LiLa2RuO6 (P21/c) was studied in DFT-r2SCAN, where its shortest center-to-vertex distance in the Ru coordination polyhedron equals 1.952 Å and its longest center-to-vertex distance in the Ru coordination polyhedron equals 1.960 Å.